Relaxed structures from a DFT study of Ga on As's site next to interstitial Li in GaAs (F-43m)

They can include metastable forms, forms that only their symmetry keeps from distorting, and reference structures, such as a clean host or a free molecule. Many lattices were held, and may come from another functional. Learned potentials proposed many of the starting structures, and made any amorphous part.

A supercell with the defect (31 As, 33 Ga and 1 Li atoms, charge -1), relaxed in r2SCAN:
65
Lattice="0 0 -11.3358 11.3362 0 0 0 -11.3362 0" pbc="T T T"
Ga 5.699 -11.323 -11.321
Ga 2.839 -8.453 -11.33
As 1.389 -9.884 -9.889
As 7.102 -9.905 -9.903
As 4.263 -7.063 -9.907
As 9.913 -7.084 -9.929
As 1.428 -4.25 -9.923
As 7.085 -4.256 -9.93
As 4.278 -1.454 -9.892
As 9.901 -1.405 -9.906
Ga 2.848 -11.323 -8.471
Ga 5.673 -8.491 -8.497
Ga 11.31 -8.474 -8.472
Ga 2.811 -5.658 -8.509
Ga 8.504 -5.663 -8.506
Ga 5.691 -2.853 -8.479
Ga 11.33 -2.838 -8.519
Ga 8.5 -0.01 -8.491
As 4.267 -9.905 -7.068
As 9.925 -9.936 -7.072
As 1.42 -7.084 -7.089
As 7.095 -7.083 -7.075
As 4.24 -4.256 -7.085
As 9.918 -4.252 -7.084
As 1.415 -1.42 -7.086
As 7.086 -1.42 -7.085
Ga 2.815 -8.498 -5.671
Ga 8.51 -8.512 -5.66
Ga 5.664 -5.663 -5.666
Ga 11.333 -5.686 -5.68
Ga 2.83 -2.834 -5.658
Ga 8.496 -2.825 -5.674
Ga 5.679 -0.01 -5.67
Ga 0.008 -0.011 -5.64
As 1.445 -9.92 -4.252
As 4.241 -7.084 -4.257
As 1.395 -4.273 -4.28
As 7.085 -4.252 -4.252
As 9.913 -1.45 -4.257
As 4.264 -1.405 -4.269
As 7.098 -9.937 -4.245
As 9.926 -7.099 -4.244
Ga 5.698 -8.474 -2.861
Ga 0.004 -8.53 -2.83
Ga 8.49 -5.685 -2.837
Ga 2.831 -5.648 -2.843
Ga 0.012 -2.85 -2.822
Ga 5.651 -2.838 -2.84
Ga 2.79 -0.067 -2.818
Ga 8.53 -0.011 -2.826
Ga 1.346 -1.457 -1.488
As 4.281 -9.883 -1.444
As 9.919 -9.92 -1.389
As 1.407 -7.074 -1.426
As 7.081 -7.084 -1.414
As 4.247 -4.251 -1.405
As 9.89 -4.273 -1.439
As 7.084 -1.42 -1.419
Ga 2.757 -2.8 -0.077
Li 2.753 -0.051 -0.08
Ga 8.499 -8.499 -0.019
Ga 5.661 -5.659 -0.023
Ga 11.327 -5.647 -0.003
Ga 8.512 -2.834 -0.004
Ga 0.016 -0.068 -0.044

A supercell with the defect (31 As, 33 Ga and 1 Li atoms, charge -1), relaxed in HSE06:
65
Lattice="0 0 -11.3358 11.3362 0 0 0 -11.3362 0" pbc="T T T"
Ga 5.696 -11.327 -11.324
Ga 2.838 -8.453 -11.33
As 1.385 -9.877 -9.881
As 7.101 -9.909 -9.907
As 4.264 -7.066 -9.909
As 9.913 -7.084 -9.931
As 1.432 -4.253 -9.922
As 7.084 -4.256 -9.93
As 4.275 -1.45 -9.894
As 9.899 -1.408 -9.904
Ga 2.846 -11.324 -8.469
Ga 5.673 -8.497 -8.502
Ga 11.305 -8.469 -8.465
Ga 2.815 -5.662 -8.508
Ga 8.504 -5.665 -8.508
Ga 5.691 -2.852 -8.48
Ga 11.334 -2.84 -8.52
Ga 8.5 -0.011 -8.492
As 4.267 -9.906 -7.069
As 9.924 -9.938 -7.072
As 1.421 -7.083 -7.087
As 7.095 -7.086 -7.081
As 4.243 -4.256 -7.087
As 9.92 -4.254 -7.087
As 1.415 -1.422 -7.085
As 7.086 -1.42 -7.085
Ga 2.818 -8.499 -5.671
Ga 8.508 -8.513 -5.662
Ga 0 -5.684 -5.679
Ga 5.667 -5.666 -5.669
Ga 2.834 -2.835 -5.658
Ga 8.496 -2.829 -5.677
Ga 5.679 -0.011 -5.67
Ga 0.008 -0.012 -5.64
As 1.446 -9.92 -4.254
As 4.243 -7.084 -4.258
As 1.397 -4.273 -4.279
As 7.087 -4.254 -4.254
As 9.911 -1.452 -4.261
As 4.265 -1.406 -4.268
As 7.097 -9.936 -4.246
As 9.927 -7.1 -4.248
Ga 5.699 -8.475 -2.86
Ga 0.005 -8.532 -2.833
Ga 8.493 -5.687 -2.839
Ga 2.835 -5.648 -2.841
Ga 0.009 -2.852 -2.824
Ga 5.654 -2.84 -2.841
Ga 2.796 -0.061 -2.814
Ga 8.531 -0.012 -2.828
Ga 1.342 -1.449 -1.485
As 4.281 -9.884 -1.442
As 9.916 -9.917 -1.392
As 1.408 -7.075 -1.429
As 7.082 -7.084 -1.416
As 4.251 -4.251 -1.404
As 9.89 -4.275 -1.439
As 7.085 -1.421 -1.421
Ga 2.762 -2.798 -0.073
Li 2.719 -0.025 -0.056
Ga 8.498 -8.499 -0.019
Ga 5.664 -5.661 -0.022
Ga 11.331 -5.649 -0.004
Ga 8.512 -2.836 -0.005
Ga 0.008 -0.057 -0.034

A supercell with the defect (31 As, 33 Ga and 1 Li atoms, charge -1), relaxed in PBEsol:
65
Lattice="0 0 -11.3358 11.3362 0 0 0 -11.3362 0" pbc="T T T"
Ga 5.694 -11.324 -11.321
Ga 2.838 -8.458 -11.331
As 1.385 -9.882 -9.885
As 7.101 -9.905 -9.904
As 4.26 -7.062 -9.91
As 9.912 -7.084 -9.93
As 7.084 -4.258 -9.931
As 1.429 -4.242 -9.927
As 4.275 -1.46 -9.895
As 9.901 -1.404 -9.907
Ga 2.849 -11.325 -8.476
Ga 5.671 -8.491 -8.499
Ga 11.304 -8.471 -8.465
Ga 2.809 -5.657 -8.512
Ga 8.504 -5.664 -8.505
Ga 5.693 -2.855 -8.477
Ga 11.33 -2.837 -8.517
Ga 8.499 -0.009 -8.491
As 4.266 -9.905 -7.069
As 9.925 -9.94 -7.068
As 1.421 -7.083 -7.089
As 7.095 -7.084 -7.075
As 4.239 -4.258 -7.086
As 9.918 -4.252 -7.084
As 1.415 -1.419 -7.086
As 7.086 -1.42 -7.084
Ga 2.814 -8.501 -5.671
Ga 8.51 -8.512 -5.66
Ga 5.665 -5.664 -5.666
Ga 11.333 -5.687 -5.678
Ga 2.831 -2.834 -5.66
Ga 8.496 -2.826 -5.674
Ga 5.679 -0.009 -5.671
Ga 0.011 -0.012 -5.636
As 4.239 -7.084 -4.258
As 1.395 -4.273 -4.28
As 7.086 -4.252 -4.252
As 9.916 -1.453 -4.254
As 4.263 -1.404 -4.269
As 1.451 -9.924 -4.246
As 7.102 -9.94 -4.245
As 9.928 -7.103 -4.242
Ga 5.704 -8.471 -2.866
Ga 0.006 -8.534 -2.828
Ga 8.492 -5.687 -2.837
Ga 2.833 -5.648 -2.841
Ga 0.01 -2.858 -2.824
Ga 5.653 -2.837 -2.841
Ga 2.798 -0.067 -2.811
Ga 8.535 -0.012 -2.823
Ga 1.337 -1.453 -1.497
As 4.284 -9.881 -1.449
As 9.925 -9.924 -1.383
As 1.407 -7.073 -1.427
As 7.081 -7.083 -1.413
As 9.889 -4.273 -1.439
As 4.243 -4.243 -1.405
As 7.084 -1.419 -1.419
Ga 2.753 -2.789 -0.081
Li 2.747 -0.042 -0.087
Ga 8.499 -8.501 -0.02
Ga 5.658 -5.658 -0.025
Ga 11.329 -5.647 -0.001
Ga 8.51 -2.833 -0.003
Ga 0.023 -0.067 -0.036

A supercell with the defect (31 As, 33 Ga and 1 Li atoms, charge -1), relaxed in RPBE:
65
Lattice="0 0 -11.3358 11.3362 0 0 0 -11.3362 0" pbc="T T T"
Ga 5.692 -11.324 -11.32
Ga 2.837 -8.459 -11.332
As 1.384 -9.881 -9.884
As 7.101 -9.905 -9.903
As 4.261 -7.064 -9.909
As 9.911 -7.083 -9.931
As 7.084 -4.258 -9.932
As 1.43 -4.241 -9.927
As 4.274 -1.462 -9.896
As 9.901 -1.404 -9.904
Ga 2.85 -11.324 -8.478
Ga 5.671 -8.491 -8.499
Ga 11.301 -8.47 -8.465
Ga 2.809 -5.657 -8.514
Ga 8.503 -5.664 -8.506
Ga 5.694 -2.857 -8.477
Ga 11.33 -2.837 -8.517
Ga 8.5 -0.006 -8.49
As 4.267 -9.905 -7.069
As 9.928 -9.941 -7.065
As 1.421 -7.083 -7.091
As 7.095 -7.084 -7.074
As 4.238 -4.257 -7.086
As 9.918 -4.253 -7.084
As 1.415 -1.419 -7.087
As 7.085 -1.418 -7.085
Ga 2.814 -8.5 -5.673
Ga 8.51 -8.512 -5.66
Ga 5.664 -5.663 -5.668
Ga 11.33 -5.69 -5.681
Ga 2.831 -2.832 -5.659
Ga 8.494 -2.826 -5.676
Ga 5.68 -0.006 -5.67
Ga 0.014 -0.012 -5.632
As 4.239 -7.083 -4.259
As 1.395 -4.276 -4.284
As 7.086 -4.253 -4.252
As 9.915 -1.453 -4.256
As 4.266 -1.404 -4.269
As 1.454 -9.924 -4.244
As 7.105 -9.941 -4.242
As 9.93 -7.106 -4.241
Ga 5.704 -8.47 -2.869
Ga 0.008 -8.537 -2.826
Ga 8.49 -5.69 -2.84
Ga 2.833 -5.646 -2.841
Ga 0.005 -2.865 -2.829
Ga 5.653 -2.837 -2.84
Ga 2.803 -0.067 -2.809
Ga 8.538 -0.012 -2.82
Ga 1.331 -1.453 -1.503
As 4.285 -9.88 -1.449
As 9.926 -9.924 -1.38
As 1.407 -7.073 -1.426
As 7.079 -7.083 -1.413
As 9.886 -4.276 -1.439
As 4.243 -4.242 -1.404
As 7.083 -1.419 -1.419
Ga 2.751 -2.786 -0.083
Li 2.749 -0.043 -0.085
Ga 8.497 -8.5 -0.02
Ga 5.656 -5.657 -0.025
Ga 11.329 -5.646 -0.001
Ga 8.511 -2.832 -0.003
Ga 0.024 -0.067 -0.031
